formula; system; functional; remark; result
bare Pt(111) surface; "reaction Hf(NMe2)4 → C8H23HfN4* + H* (by C-H scission; Hf(NMe2)4 = tetrakis(dimethylamido)hafnium) at a full inhibitor layer of acetic acid (bound by AcOH → C2H3O2* + ½ H2; 7.2 per nm²), 1.67 nm² supercell"; r²SCAN+rVV10; "not checked against measurements; an inhibitor lifts off the surface, over an unknown barrier; an unconfirmed saddle; includes a rearrangement of the surface; the inhibitors move aside, over an unknown barrier"; "transition-state level, with the zero of energy at the separated reactants 0.24 eV; ΔE‡ (from the adsorbed state) 0.81 eV; change in transition-state energy due to the inhibitor (inhibited − uninhibited, most favorable site on each) 3.76 eV"
bare Cu(111) surface; "reaction SiH2(NEt2)2 → SiH(NEt2)2* + H* (SiH2(NEt2)2 = bis(diethylamino)silane) at a full inhibitor layer of butanethiol (bound by BuSH → C4H9S* + ½ H2; 6.1 per nm²), 1.48 nm² supercell"; r²SCAN+rVV10; "not checked against measurements; a surface atom is drawn up, over an unknown barrier; from a constrained structure, not a true saddle; its electronic state is in doubt"; "transition-state level, with the zero of energy at the separated reactants 3.40 eV; ΔE‡ (from the adsorbed state) 3.87 eV; change in transition-state energy due to the inhibitor (inhibited − uninhibited, most favorable site on each) 5.12 eV"
bare Ru(0001); "reaction Ru(EtCp)2 → C14H17Ru* + H* (by C-H scission; Ru(EtCp)2 = bis(ethylcyclopentadienyl)ruthenium) at a full inhibitor layer of p-toluidine (bound by toluidine → C7H8N* + ½ H2; 1.9 per nm²), 1.57 nm² cell"; rev-vdW-DF2//r²SCAN+rVV10; not checked against measurements; "transition-state level, with the zero of energy at the separated reactants 1.08 eV; ΔE‡ (from the adsorbed state) 1.83 eV; change in transition-state energy due to the inhibitor (inhibited − uninhibited, most favorable site on each) 2.92 eV; final-state energy with products adsorbed, relative to reactants at infinite separation 0.54 eV"
amorphous Si3N4 with surface densities of 4.3 NH2 and 4.3 NH per nm²; "reaction Ru(tmm)(CO)3 → Ru(tmm)(CO)2* + CO (Ru(tmm)(CO)3 = tricarbonyl(trimethylenemethane)ruthenium) at a full inhibitor layer of 1,2-ethanedithiol (bound by ethanedithiol + NH2* → C2H5S2* + NH3; 3.4 per nm²), 1.16 nm² supercell"; ωB97M-V//r²SCAN+rVV10; "not checked against measurements; its edge-sharing tetrahedra may be unusually reactive; one patch of a glass that a learned potential made; the reference layer relaxed to a lower form; the slab has a lower form"; "transition-state level, with the zero of energy at the separated reactants 1.58 eV; change in transition-state energy due to the inhibitor (inhibited − uninhibited, most favorable site on each) 0.73 eV; final-state energy with products adsorbed, relative to reactants at infinite separation 1.50 eV; reaction energy to the fully separated products, referenced to the separated reactants 1.48 eV"
amorphous Al2O3 at an OH density of 7.2 nm⁻², with the O-Ru(C5H5)* product of RuCp2 + O-H* → O-Ru(C5H5)* + CpH; reaction Ru(C5H5)* + H2 → RuH(C5H5)* + H* (with that H on an atom that held the fragment), 1.11 nm² supercell; optB88-vdW//r²SCAN+rVV10; "not checked against measurements; one patch of a glass that a learned potential made; the slab has a lower form"; "transition-state level, with the zero of energy at the separated reactants 0.92 eV; final-state energy with products adsorbed, relative to reactants at infinite separation 0.29 eV"
amorphous SiO2 with 4.1 OH per nm²; "reaction O-H* + TiBr4 → O-TiBr3* + HBr at a full inhibitor layer of (dimethylamino)trimethylsilane (bound by SiMe3(NMe2) + H* → SiC3H9* + C2H7N; 2.8 per nm²), 1.45 nm² cell"; r²SCAN+rVV10; "not checked against measurements; one patch of a glass that a learned potential made; the slab has a lower form"; "transition-state level, with the zero of energy at the separated reactants 1.64 eV; ΔE‡ (from the adsorbed state) 2.11 eV; change in transition-state energy due to the inhibitor (inhibited − uninhibited, most favorable site on each) 1.88 eV; final-state energy with products adsorbed, relative to reactants at infinite separation 0.63 eV; reaction energy to the fully separated products, referenced to the separated reactants 0.93 eV"
amorphous HfO2 at 6.7 OH·nm⁻² bearing the O-Ru(EtCp)* species left when Ru(EtCp)(dmpd) reacts with O-H* and loses its dmpd ligand as Hdmpd; reaction Ru(EtCp)* + H2 → RuH(EtCp)* + H* (with that H on an atom that held the fragment), 1.19 nm² supercell; r²SCAN+rVV10; "not checked against measurements; an approximate top, which may be no true saddle; one patch of a glass that a learned potential made; the reference surface relaxed to a lower form"; transition-state level, with the zero of energy at the separated reactants 0.41 eV
bare W(110) surface; "reaction Hf(MeCp)2Me(OMe) → C14H19HfO* + H* (by C-H scission; Hf(MeCp)2Me(OMe) = methoxo(methyl)bis(methylcyclopentadienyl)hafnium) at a full inhibitor layer of butanethiol (bound by BuSH → C4H9S* + ½ H2; 6.1 per nm²), less one molecule per cell,, 1.48 nm² supercell"; optB88-vdW//r²SCAN+rVV10; "not checked against measurements; an unconfirmed saddle; the reference layer relaxed to a lower form"; "transition-state level, with the zero of energy at the separated reactants 1.34 eV; ΔE‡ (from the adsorbed state) 2.30 eV; change in transition-state energy due to the inhibitor (inhibited − uninhibited, most favorable site on each) 3.57 eV"
GaN(0001), with OH on three in four of the top Ga atoms and H2O on the rest; reaction O-H* + MoCl5 → O-MoCl4* + HCl, 1.05 nm² cell; r²SCAN+rVV10; "this method missed its lab check on barriers; a higher saddle may lie on the way; other bonds change too; the polar slab has an unscreened field; the slab has a lower form"; transition-state level, with the zero of energy at the separated reactants -0.76 eV
amorphous MoO3 with 4.1 OH per nm² (a model of molybdenum's native oxide); "reaction O-H* + MoO2Cl2 → O-MoO2Cl* + HCl at a full inhibitor layer of pyridine (bound by pyridine → C5H4N* + H*; 2.0 per nm²), 1.46 nm² cell"; r²SCAN+rVV10; "not checked against measurements; from a constrained structure, not a true saddle; one patch of a glass that a learned potential made"; "transition-state level, with the zero of energy at the separated reactants -0.79 eV; change in transition-state energy due to the inhibitor (inhibited − uninhibited, most favorable site on each) -0.82 eV"
hydroxylated (0001) face of hexagonal La2O3 at an areal OH density of 10.0 nm⁻²; "reaction [C6H6N]* + MoO2Cl2 → Cl* + [C6H6N]MoO2Cl at a full inhibitor layer of aniline (bound by aniline + OH* → C6H6N* + H2O; 3.3 per nm²), 1.20 nm² supercell"; HSE06-D3(BJ)//r²SCAN+rVV10; "not checked against measurements; from a constrained structure, not a true saddle; the constraint may raise the top; the slab has a lower form; the surface has many forms, and lower ones may exist"; "transition-state level, with the zero of energy at the separated reactants -0.57 eV; ΔE‡ (from the adsorbed state) 0.33 eV"
bare TiN(100); "reaction Mo(MeCp)(CO)2(NO) → O* + C8H7MoNO2* (Mo(MeCp)(CO)2(NO) = dicarbonyl(methylcyclopentadienyl)(nitrosyl)molybdenum) at a full inhibitor layer of aniline (bound by aniline → C6H6N* + ½ H2; 4.5 per nm²), 1.78 nm² cell"; r²SCAN+rVV10; "not checked against measurements; from a constrained structure, not a true saddle"; "transition-state level, with the zero of energy at the separated reactants 2.95 eV; change in transition-state energy due to the inhibitor (inhibited − uninhibited, most favorable site on each) 5.46 eV"
bare Mo(110) surface; "reaction Mo(CO)6 → Mo(CO)5* + CO* at a full inhibitor layer of 3-hexyne (bound by hexyne → C6H9* + ½ H2; 3.3 per nm²), 1.54 nm² supercell"; optB88-vdW//r²SCAN+rVV10; "not checked against measurements; an unconfirmed saddle"; "transition-state level, with the zero of energy at the separated reactants 1.47 eV; ΔE‡ (from the adsorbed state) 2.06 eV; change in transition-state energy due to the inhibitor (inhibited − uninhibited, most favorable site on each) 5.79 eV"
hydroxylated (0001) face of hexagonal wurtzite ZnO with OH in bridging positions at 5.6 groups per nm²; "reaction MoCl5 → MoCl4* + Cl* at a full inhibitor layer of aniline (bound by aniline + OH* → C6H6N* + H2O; 4.9 per nm²), less one molecule per cell,, 1.44 nm² supercell"; optB88-vdW//r²SCAN+rVV10; "not checked against measurements; the inhibitors move aside, over an unknown barrier; the polar slab has an unscreened field; the top may be a constrained point on the way into the layer; the top of the way in, as none of the reaction's own was located"; "transition-state level, with the zero of energy at the separated reactants -0.53 eV; change in transition-state energy due to the inhibitor (inhibited − uninhibited, most favorable site on each) 3.46 eV"
Si(100)-(2×1):NH2,H (one pair per dimer, NH2 confined to one side of the dimer row); "reaction [C4H9S]* + MoO2Cl2 → Cl* + [C4H9S]MoO2Cl at a full inhibitor layer of butanethiol (bound by BuSH + NH2* → C4H9S* + NH3; 3.4 per nm²), 1.18 nm² supercell"; rev-vdW-DF2//r²SCAN+rVV10; "not checked against measurements; an unconfirmed saddle"; "transition-state level, with the zero of energy at the separated reactants 0.82 eV; ΔE‡ (from the adsorbed state) 1.16 eV"
wurtzite-type CoO(0001) surface with a bridging OH coverage of 5.7 nm⁻² (model of the native oxide of Co); "reaction O-[C6H11]* + Hf(NMe2)4 → O-Hf(NMe2)3* + [C6H11]NMe2* (Hf(NMe2)4 = tetrakis(dimethylamido)hafnium) at a full inhibitor layer of 3-hexyne (bound by hexyne + H* → C6H11*; 2.8 per nm²), less one molecule per cell,, 1.40 nm² supercell"; rev-vdW-DF2//r²SCAN+rVV10; "not checked against measurements; an unconfirmed saddle; this method nearly closes the oxide's gap"; "transition-state level, with the zero of energy at the separated reactants 0.74 eV; ΔE‡ (from the adsorbed state) 1.53 eV"
Si0.5Ge0.5(100) terminated with OH on the Si atom and H on the Ge atom of every dimer, on alternate sides of the row; "reaction Ge-H* + MoCl5 → Ge-MoCl4* + HCl at a full inhibitor layer of (dimethylamino)trimethylsilane (bound by SiMe3(NMe2) + H* → SiC3H9* + C2H7N; 3.3 per nm²), 1.22 nm² supercell"; optB88-vdW//r²SCAN+rVV10; "not checked against measurements; an electron may have moved between the precursor and the surface; from a constrained structure, not a true saddle; one random arrangement of the alloy"; "transition-state level, with the zero of energy at the separated reactants 3.27 eV; ΔE‡ (from the adsorbed state) 4.17 eV; change in transition-state energy due to the inhibitor (inhibited − uninhibited, most favorable site on each) 4.06 eV"